A (100)-oriented surface of CuAl2-type iron digermanide (5.8 Å thick film) was studied in DFT (r2SCAN), where its mean distance to the nearest neighbour equals 2.464 Å, its distance between the film's outermost nuclei equals 4.329 Å and its shortest distance between two atoms equals 2.429 Å.